hexagonal Ni6BSi2 (space group P-62m), (10-10) in-plane biaxial strain of +1.6%, no out-of-plane cell relaxation by PBEsol => mean nearest-neighbor separation 2.230 Å, shortest Si–neighbor distance in the first coordination shell 2.348 Å, d_max from Si to its first coordination shell 2.386 Å